Sr6Cu2AuBi3 [Immm], on the lattice of Ca6Cu2AuBi3 | HISS | calculated bandgap 0.26 eV
orthorhombic HfSi3O8 [Immm, No. 71] | DFT (PBEsol) | polycrystalline shear modulus in the Voigt-Reuss-Hill approximation 148.2 GPa | Young's modulus (Voigt–Reuss–Hill average) 374.3 GPa | maximum zone-centre vibrational frequency of the computational cell 941.6 cm⁻¹ | ν_VRH 0.263 | polycrystalline P-wave velocity 8.779 km/s | v_t (polycrystal) 4.977 km/s